First-principles data

Calculations on GaN(0001) with every outermost Ga singly capped (NH2:NH3 = 3:1), after adsorptive uptake of 3.8 HF nm⁻² (lateral cell area of 1.05 nm²) with HSE06//r2SCAN+rVV10 (remark: the polar slab has an unscreened field) yield a shift of the vacuum level from the unmodified surface (against the potential deep in the slab) of 0.28 eV.